YLuSc<sub>2</sub>O<sub>6</sub> in P-3m1, trigonal by DFT-r2SCAN (remark: doubtful) => hole mass (harmonic mean over directions) 0.982 m_e